HSE06 on r2SCAN geometries run on low-density a-InGaZnO4 model with ρ = 5.24 g·cm⁻³, O atom (bonded to 2 In and 2 Zn at 1.89 to 2.19 Å), defect-free, quenched sample 8 (remark: such values missed their lab check; a learned potential made the glass; the sign means little, as η is near 1) finished: oxygen-17 quadrupolar coupling C_Q = -1.59 MHz